Simulation summary

compound & space group & system & method & remark & substitution energy E_sub [eV] \\
\hline
ZrFe4Au & F-43m & aluminum atom occupying an iron lattice site (AlFe), 1/16 substitution & DFT-HSE06 & - & -0.73 \\
Ta5NbC6 & P-3m1 & Mo substituting for Nb, 1 in 4 & DFT-HSE06 & - & 1.73 \\
WMoIr3Co3 & P-6m2 & Mn substituting for Co, 1 in 9 & DFT-r2SCAN & - & 0.02 \\
Hf2ZrVN4 & R3m & tantalum atom occupying a hafnium lattice site (Ta_Hf) (site 2 of 2), 1/8 substitution & DFT-PBEsol & doubtful: the cells may differ in a second way, such as a distortion that only some of them made, so their differences needn't come from the stated change & 1.20 \\